Task: estimate the r2SCAN+rVV10 result for palladium disulfide (No. 15).
Answer: volumetric mass density 5.27 g/cm3, signed distance to the hull of all other phases (positive above) 23 meV/atom and cohesive energy Ec 3.85 eV/atom
In the lab, PdS2 (phase not stated) shows a density of 4.92 g/cm³ (phase prepared at 63 kbar, 1450 C, pycnometry).

Q: What does HSE06+D3 give for InSmS₃ (No. 62)?
A: The volumetric mass density is 5.70 g/cm3.
Measurements on InSmS3 (orthorhombic, Pbam) find a density of 5.04 g/cm³ (X-ray density).